DFT results

GaAl2C [P6_3/mmc], (10-10)-oriented surface, 5.3 Å slab; r2SCAN meta-GGA; density of states within about 0.2 eV of the Fermi level: 0.327 states/eV per atom
Mg5Rh4In [P4/mmm], (110)-oriented surface, 6.6 Å slab; r2SCAN meta-GGA (remark: doubtful); density of states within about 0.2 eV of the Fermi level: 0.644 states/eV per atom
Sr2Ni2As2N [C2/m]; HSEsol; density of states within about 0.2 eV of the Fermi level: 0.411 states/eV per atom
FeCoNi3 [I4mm], (110)-oriented surface, 5.2 Å slab; r2SCAN meta-GGA; density of states within about 0.2 eV of the Fermi level: 0.840 states/eV per atom; spin polarisation near the Fermi level: -64.55 %; largest spin moment on one atom: 3.233 μB
Ir2Rh [Immm]; v2-sregTM; density of states within about 0.2 eV of the Fermi level: 0.982 states/eV per atom; mean Fermi velocity: 5.494 10⁵ m/s
Ni3Cu2Al [P-3m1], (0001)-oriented surface, 6.2 Å slab; DFT-LDA (remark: doubtful); density of states within about 0.2 eV of the Fermi level: 1.179 states/eV per atom
Mn [Cmcm], (001)-oriented surface, 13.1 Å slab; HSE06 hybrid DFT (remark: doubtful); density of states within about 0.2 eV of the Fermi level: 0.824 states/eV per atom
Mg3Y2Au4 [P-3m1], (10-10) surface, 16.4 Å film; DFT (PBEsol) (remark: doubtful: the cells may differ in a second way, such as a distortion that only some of them made, so their differences needn't come from the stated change); density of states within about 0.2 eV of the Fermi level: 0.505 states/eV per atom
Ti2NbIn [Fm-3m], (110)-oriented surface, 4.6 Å slab; DFT-LDA; density of states within about 0.2 eV of the Fermi level: 1.427 states/eV per atom
IrTe5 [C2/m], (010)-oriented surface, 10.2 Å slab; DFT (PBEsol); density of states within about 0.2 eV of the Fermi level: 0.524 states/eV per atom
MoPt3 [Pmmm], (110) surface, 9.0 Å film; DFT (PBEsol); density of states within about 0.2 eV of the Fermi level: 0.914 states/eV per atom
SrPtSb [P-6m2]; DFT-LDA; density of states within about 0.2 eV of the Fermi level: 0.510 states/eV per atom; mean Fermi velocity: 5.983 10⁵ m/s
NiCu4 [I4/mmm], (101) surface, 9.9 Å film; vdW-DF-cx; density of states within about 0.2 eV of the Fermi level: 0.608 states/eV per atom
IrNi2Sb6 [P-31m], (10-11)-oriented surface, 11.3 Å slab; HISS; density of states within about 0.2 eV of the Fermi level: 0.275 states/eV per atom
Hf2TiMoN2 [Amm2], (010) surface, 14.9 Å film; DFT (PBEsol); density of states within about 0.2 eV of the Fermi level: 0.677 states/eV per atom
Ni2AuSn4 [R-3m], (11-20) surface, 10.5 Å film; DFT-LDA; density of states within about 0.2 eV of the Fermi level: 0.497 states/eV per atom
Ta2VSi2 [P4/mbm]; r2SCAN+rVV10; density of states within about 0.2 eV of the Fermi level: 0.640 states/eV per atom
Sn4SbP2 [R-3m]; HSE06 hybrid DFT; density of states within about 0.2 eV of the Fermi level: 0.290 states/eV per atom
Y6GaSn2 [P-62m], (10-10)-oriented surface, 14.2 Å slab; r2SCAN meta-GGA; density of states within about 0.2 eV of the Fermi level: 1.268 states/eV per atom
Ca2C2At [C2/c], (010) surface, 4.2 Å film; r2SCAN meta-GGA (remark: doubtful); density of states within about 0.2 eV of the Fermi level: 0.556 states/eV per atom
Lu2Au2Sn [P4_2/mnm], (100)-oriented surface, 11.6 Å slab; DFT (PBEsol); density of states within about 0.2 eV of the Fermi level: 0.580 states/eV per atom
GdB2, (11-20) film, about 8 Å thick, with Sc for the outermost Gd; r2SCAN meta-GGA; density of states within about 0.2 eV of the Fermi level: 0.365 states/eV per atom; spin polarisation near the Fermi level: -32.55 %; largest spin moment on one atom: 7.122 μB
La6NbO12 [R-3], (10-11) surface, 13.2 Å film; DFT (PBEsol); density of states within about 0.2 eV of the Fermi level: 0.487 states/eV per atom
In2BiTe [Cmcm], (001) surface, 6.1 Å film; WC (remark: doubtful); density of states within about 0.2 eV of the Fermi level: 0.414 states/eV per atom